First-principles data

At the transition-state theory on rev-vdW-DF2//r²SCAN+rVV10 level, the reaction MoO2(acac)2 → C10H13MoO6* + H* (by C-H scission; MoO2(acac)2 = bis(acetylacetonato)dioxomolybdenum) at a full inhibitor layer of bis(dimethylamino)dimethylsilane (bound by SiMe2(NMe2)2 → SiC6H17N2* + ½ H2; 2.0 per nm²) on clean Mo(110) surface (1.54 nm² cell, gas at 10 Pa) (remark: not checked against measurements; a product has no bond to the surface, and might desorb; the inhibitors move aside, over an unknown barrier; with estimated vibrations) shows a log10 of the reverse rate constant in s⁻¹ (250 °C) of 4.7.
According to r²SCAN+rVV10//rev-vdW-DF2, the reaction hfac* → CHC(CF3)O* + CF3CO* on Ru(0001) (hfac: hexafluoroacetylacetonate) (remark: the same calculation in rev-vdW-DF2 missed its lab check) has an activation barrier from the adsorbed reactant of 0.82 eV.
At the optB88-vdW//rev-vdW-DF2 level, the reaction cyclo[CH2CH2CH2CHCH2CH2CHCH]* → cod* + H* on Al-terminated θ-CuAl2(001) (cod: 1,5-cyclooctadiene) (remark: the same calculation in rev-vdW-DF2 missed its lab check; the surface itself rearranges) shows an activation barrier from the adsorbed reactant of 1.12 eV.
According to r²SCAN+rVV10, the reaction Si-CH3 + NH3 → Si-NH2 + CH4 of one molecule with one Si-CH3 bond in organosilicate glass (SiCOH) with two methyl groups to three Si (modelled as Si27C18O45H54) (at one 1.83 Å bond picked as typical, with the attacked Si bonded to 3 O and 1 C, and the leaving C to 3 H and 1 Si at angles of 108°, 111° and 113° to the bond, before the molecule comes) (remark: the glass is a bond-switching model) has a Bader charge of the attacked Si of 3.15 e and a Bader charge of the leaving C of -0.78 e.
At the RPBE//r²SCAN+rVV10 level, the etch step (*Ge)2SiF2 + HF(g) → (*Ge)SiF3 + *GeH (HF breaking the Si-Ge back bond; once the site has reacted with 1 F2) on Si0.5Ge0.5(100)(2×1) with one F per dimer atom (at a site where one Si atom starts bonded to F at 1.58, F at 1.59, Ge at 2.37, Ge at 2.37 Å, 1.22 nm² cell) (remark: not checked against measurements; one random arrangement of the alloy) shows an adsorption energy before reaction (negative if bound) of -0.08 eV and a reaction energy (from the separated reactants to the product) of -0.50 eV.
At the ωB97M-V//ωB97X-D3(BJ) level, gaseous MnBr2 (name: manganese dibromide) (remark: not checked against measurements) shows a vertical electron affinity of 1.68 eV, an adiabatic electron affinity of 1.70 eV and an anion vertical detachment energy of 1.73 eV.
According to r²SCAN+rVV10, an inhibitor layer of aniline (bound by aniline + F* → C6H6N* + HF) on amorphous SiO2 surface with 4.1 F atoms per nm² (1.45 nm² cell) (remark: this method missed its lab check on layers' densities and losses; one patch of a glass that a learned potential made; the full layer is unfavourable at 200 °C and 100 Pa; the slab has a lower form; this layer may not form) has a reaction energy per added molecule (from 2.8 to 3.4 per nm²) of 0.53 eV and a reaction energy per added molecule (from 3.4 to 4.1 per nm²) of 1.17 eV.
According to DD-PBE0 on HSE06 geometries, the gallium-vacancy pair (Ga_In–Vac_In) in c-indium(III) oxide (charge 0, spin 1/2, on the In site with 6 O at a mean 2.19 Å and the In site with 6 O at a mean 2.19 Å, about C1 symmetry, nucleus: In with 6 O at 2.10 to 2.47 Å, 3.33 Å from the atom with the most spin) (remark: the isotropic part lacks core polarization) has an isotropic ¹¹⁵In hyperfine coupling a of -30.0 MHz and an axial ¹¹⁵In hyperfine coupling b (A∥ = a + 2b) of 0.72 MHz.
At the r²SCAN with a full core hole level, an O atom (of a hydroxyl; neighbours Ga at 1.88 Å (which has 4 O), In at 2.15 Å (5 O); H at 0.966 Å; 0.97 Å from the defect) at interstitial H (charge +1; as a hydroxyl; nearest metals Ga at 2.4 Å, In at 2.6 Å, Zn at 3.2 Å, Zn at 3.4 Å and Ga at 3.8 Å) in a-InGaZnO4 at a low density of 5.24 g/cm³ (1 eV broadening, energy scale calibrated to ZnO's measured peak) (remark: such values missed their lab check; a learned potential made the glass; the structure isn't a minimum in HSE06) shows an onset of the O K-edge absorption (where the cross-section reaches 0.25 Mb) of 533.81 eV, a centroid of the O K-edge absorption (over 528 to 548 eV) of 539.69 eV, a peak energy of the O K-edge absorption (1st of 4 peaks) of 535.7 eV, a peak energy of the O K-edge absorption (2nd of 4 peaks) of 537.8 eV, a peak energy of the O K-edge absorption (3rd of 4 peaks) of 541.2 eV and a peak energy of the O K-edge absorption (4th of 4 peaks) of 546.9 eV.
According to PBEsol, tetragonal (P42/nmc) Hf0.5Zr0.5O2 with Ti on 6.25% of the cation sites (clamped to the polar phase's (111) plane at +3% biaxial strain, in its own lowest orientation, one quasi-random Hf15Zr15Ti2O64 cell) (remark: not checked against measurements; the tetragonal cell is distorted, and is tetragonal only on average) has a mean optical permittivity of 5.33.
According to HSE06 on r²SCAN+rVV10 geometries, charge-compensated Sr-doped HfO2, space group Pbcn (No. 60), 3.12% cation-site doping, 1.56% of O sites vacant (clamped to the polar phase's (001) plane at -1% biaxial strain, in its own lowest orientation, one quasi-random Hf31SrO63 cell) (remark: not checked against measurements) has a calculated band gap (counting any defect levels) of 5.4 eV.
At the r²SCAN+rVV10 on rev-vdW-DF2 geometries level, an ordered monolayer of the phosphonic acid C18H39O3P (R-PO(OH)2 → RPO3H* + H*, R = octadecyl, H* on a surface anion) on WO3(001) (monoclinic, clean surface) (3.69 molecules per nm², 2 per cell) (remark: not checked against measurements; protons moved, so the layer isn't quite the equation's product) shows a reaction energy per molecule (from the uncoated surface and the gas, negative if favourable) of -3.46 eV.